Calculated properties

| Crystal | Space group | Case | Method | Result |
|---|---|---|---|---|
| rhombohedral Sb2Se3 | - | 2D sheet, 1-layer | r²SCAN+D3(BJ) | energy of cleavage 0.33 J/m2 |
| rhombohedral Sn3Si5 | #160 | Al(Sn) (site 1 of 3), 1 out of 12 | SevenNet-0 (machine-learned potential) | substitution energy E_sub -0.16 eV |